Compound; Space group; System; Theory; Remark; Result
Ag2HgSiS4; I-42m; -; MS1; -; mh* (harmonic average over directions) 0.982 m_0
LuScO2S; P4mm; -; DFT (PBEsol); doubtful; mh* (harmonic average over directions) 1.000 m_0
Mg6TeS5; Pm; -; DFT (PBEsol); -; "mh* (harmonic average over directions) 0.575 m_0; G_VRH 16.13 GPa; VRH Young's modulus 43.89 GPa; Γ-point frequency of the computational cell's topmost phonon branch 370.6 1/cm; ΔH_mix relative to MgS (R3m) and MgTe (R3m) 31.13 meV per atom; Poisson's ratio νH in the Hill approximation 0.360"
strontium scandate; P21/m; -; AM05; doubtful; mh* (harmonic average over directions) 1.045 m_0
ordered Ga0.625Al0.375Sb; Amm2; -; DFT (PBEsol); -; mh* (harmonic average over directions) 0.078 m_0
CdZn3S3Se; R3m; -; AM05; -; mh* (harmonic average over directions) 0.368 m_0
Li2TaNbO4; P-3m1; periodic 2/2 multilayer; WC; -; mh* (harmonic average over directions) 0.800 m_0
BaTiNb2O8; P-3m1; -; DFT (PBEsol); doubtful; mh* (harmonic average over directions) 3.632 m_0